Simulation summary

Within PBEsol on rescaled r2SCAN geometries, Br migration by the interstitial mechanism in Mo3Si (space group Pm-3n) (remark: not checked against measurements; the small cell strains the interstitial, raising its energy; the small cell strains the saddle, raising its energy) is found to have a migration barrier for 3D diffusion without ZPE correction of 0.11 eV and a ZPE-corrected 3D migration barrier (ZPE from r2SCAN) of 0.10 eV.